DFT results

DFT-PBEsol predicts that Fe on Ag's site in Ag in Fm-3m has a solute local moment of 3.0 μB and a change in total magnetic moment due to the defect of 2.9 μB.